First-principles data

PBEsol on HSE06 geometries gives an N vacancy (charge +1; 1.3 Å into the GaN from the interface at the Ga face (0001) of GaN; nearest its centre are O at 0.1 Å, Ga at 2.0 Å and Ga at 2.0 Å) in a stack of SiO2 on polar GaN surfaces (remark: atoms' shifts narrowly missed their lab check; one small model of the interface; atoms move off their sites) an initial-state N 1s binding-energy shift caused by the defect (mean over 5 atoms 3.2 Å from the defect's centre, the lower in value of 2 sorts there) of 0.43 eV, an initial-state N 1s binding-energy shift caused by the defect (one atom 3.2 Å from the defect's centre, the higher in value of 2 sorts there) of 0.56 eV, an initial-state O 1s binding-energy shift caused by the defect (one atom 3.2 Å from the defect's centre) of 0.61 eV, an initial-state N 1s binding-energy shift caused by the defect (one atom 3.3 Å from the defect's centre) of 0.39 eV and an initial-state Si 2p binding-energy shift caused by the defect (one atom 3.5 Å from the defect's centre) of 1.01 eV.